Formula & Symmetry & System & Functional & Result \\
\hline
Ce2BiO2 & I4/mmm & - & r²SCAN & near-Fermi-level density of states (DOS, window half-width ≈ 0.2 eV) 1.171 states/eV per atom; spin polarization around the Fermi energy 78.36 %; maximum local spin moment 0.745 μB \\
TiAgZnGa & Pmmm & - & LDA & near-Fermi-level density of states (DOS, window half-width ≈ 0.2 eV) 0.612 states/eV per atom; mean carrier speed at the Fermi energy 4.061 10⁵ m/s \\
NbAu5 & Cmmm & -0.8% uniaxial strain along [001] & r2SCAN+D3(BJ) & near-Fermi-level density of states (DOS, window half-width ≈ 0.2 eV) 0.777 states/eV per atom; E_strain 0.095 meV atom⁻¹; uniaxial stress (+ tensile, − compressive) -0.371 GPa \\
YPd2Sn & Fm-3m & at 5 GPa & AM05 & near-Fermi-level density of states (DOS, window half-width ≈ 0.2 eV) 0.502 states/eV per atom; mean carrier speed at the Fermi energy 5.029 10⁵ m/s \\